First-principles data

* HfSiC2 [Cmc21], neutral O interstitial, under +1.5% of biaxial strain in the (10-10) plane (on the ordered crystal's own axes), 32-atom cell, from the pure elements: vdW-DF-cx (remark: doubtful: it includes the strain energy of another functional's geometry) defect formation energy -2.14 eV